{"compound": "ScGaP₂O₈", "space_group": "P4̄", "method": "r2SCAN", "remark": "doubtful", "hole mass (harmonic mean over directions) [m_e]": 5.954}